Task: estimate the HSE06 result for V_Si–2H near the a-SiO$_{2}$/a-InGaZnO$_{4}$ interface (a-SiO$_{2}$ side of interface 1, d = 1.8 Å) (remark: one site in one model; includes a wider rearrangement of the stack; this method missed its lab check).
Answer: transition level above valence band of amorphous InGaZnO4 (+2/0) 1.59 eV